{"formula": "CaGeS₂", "sg": "Pm", "xc": "optB86b-vdW", "volume [Å³ per atom]": 22}